- LiSbS (P21/m), (100) surface, 8.8 Å film: r2SCAN EA 3.96 eV
- RhPCl2, As substituting for P in a sheet, 1 in 9: MS1 (remark: doubtful) EA 4.81 eV
- Mg2Ta2O7 (P-1), (0 1 0) face, 10.3 Å film: PBEsol EA 2.63 eV
- SnGeBi4Te8, Sb dopant on a Bi site (SbBi) (site 1 of 2) in a sheet, 12.5% Sb: N12-SX EA 3.96 eV